DFT results

According to WC, monoclinic SnGe2SiSe4S4 (#3) (remark: doubtful: it includes the strain energy of another functional's geometry) has an energy of mixing from SnGe2SiSe8 and SnGe2SiS8 in the P2 structure of 4.189 meV/atom.
According to revPBE0, SnGe2SiSe7S (P1) has an energy of mixing from SnGe2SiSe8 and SnGe2SiS8 in the P2 structure of -2.093 meV/atom.